Calculated properties

crystal  case  theory  remark  result
(001)-oriented hydroxylated monoclinic HfO2 with 7.6 bridging OH per nm²  recoil ejection of O from the surface, primary knock-on atom O, 2.22 Å deeper than the outermost atom, 3 O–Hf bonds to the slab, directed along the normal toward vacuum, 1.06 nm² cell, 0 K  HSE06 on r²SCAN geometries  not checked against measurements  frozen-atom removal energy (to take neutral O far away with every atom frozen) 9.52 eV
H/Si0.5Ge0.5(100)-(2×1) (1 H per dimer atom) + HCl (4.9 nm⁻²)  recoil ejection of SiHCl2 from the surface, T = 0 K, supercell area 1.22 nm², outward normal recoil of the whole SiHCl2 species, with its Si atom 2.42 Å deeper than the topmost atom and 1 Si–Ge bond to the surface  PBEsol on r²SCAN geometries  not checked against measurements  frozen-atom removal energy (to take neutral SiHCl2 far away with every atom frozen) 2.57 eV
initially bare Mo(110), then modified (added S: 7.2 per nm²)  recoil ejection of S from the surface, kick along the outward normal to the S atom, which has 4 S-Mo bonds to the surface and lies 0.01 Å below the highest atom, 0.84 nm² cell at 0 K  DFT-r2SCAN  this method missed its lab check on differences between elements' cohesive energies  frozen-atom removal energy (to take neutral S far away with every atom frozen) 5.92 eV
reconstructed OH-terminated amorphous Al2O3 after addition of HCl at 3.6 per nm²  recoil ejection of AlCl(OH2) from the surface, outward momentum normal to the surface imparted to the entire AlCl(OH2) moiety, attached via 3 Al–O bonds with its Al lying 1.47 Å beneath the topmost atom, 1.11 nm² simulation cell, 0 K  PBEsol on r²SCAN geometries  not checked against measurements; a learned potential made the glass  frozen-atom removal energy (to take neutral AlCl(OH2) far away with every atom frozen) 11.52 eV